DFT results

Task: estimate the r2SCAN result for ScCo6Ge4 [P-6m2, no. 187].
Answer: C11 259 GPa, C12 122 GPa, C13 107 GPa, C33 218 GPa and C44 91.2 GPa